{"formula": "tetragonal WSi2", "sg": "I4/mmm", "case": "(110) surface, 9.1 Å film", "xc": "GGA-PBE", "WF [eV]": 4.34, "lab value": "WSi2 (I4/mmm): work function = 4.7 eV (approximate mid-value of reported values)"}
{"formula": "SnGe2Si5C4", "sg": "Pm", "xc": "rSCAN", "near-Fermi-level density of states (DOS, window half-width ≈ 0.4 eV) [states/eV per atom]": 0.183}
{"formula": "MgRuN₂", "sg": "R3m, rhombohedral", "case": "neutral Hᵢ, 28-atom cell, μi = μi(pure element)", "xc": "r²SCAN", "formation enthalpy [eV]": -0.50}
{"formula": "theta-Al2O3", "sg": "C2/m", "case": "(001) surface, 5.5 Å film", "xc": "GGA-PBE", "ionisation energy [eV]": 6.80}
{"formula": "ordered PdSe₀.₂₅S₁.₇₅", "sg": "R3, rhombohedral", "xc": "GGA-PBEsol", "remark": "doubtful: the average over energy may be far from the value at the Fermi level itself, and can even change the other way", "near-Fermi-level density of states (DOS, window half-width ≈ 0.4 eV) [states/eV per atom]": 0.546}
{"formula": "Zr₃Cd(111)", "sg": "Pm3̄m, cubic", "case": "10.1 Å thick film", "xc": "LDA (VWN)", "near-Fermi-level density of states (DOS, window half-width ≈ 0.2 eV) [states/eV per atom]": 1.207}
{"formula": "Cu3Al4", "sg": "C2/m", "case": "(100) surface, 4.4 Å film", "xc": "PBE+D3", "WF [eV]": 4.31}
{"formula": "L12 AgPt₃", "sg": "Pm3̄m, cubic", "xc": "rev-vdW-DF2", "near-Fermi-level density of states (DOS, window half-width ≈ 0.4 eV) [states/eV per atom]": 0.896, "Voigt–Reuss–Hill shear modulus [GPa]": 69.82, "Young's modulus (Voigt–Reuss–Hill average) [GPa]": 189.2, "mixing energy relative to Ag and Pt in the Fm3̄m structure [meV atom⁻¹]": 46.44, "Poisson's ratio νH in the Hill approximation": 0.355, "longitudinal sound speed in the polycrystalline material [km/s]": 4.134}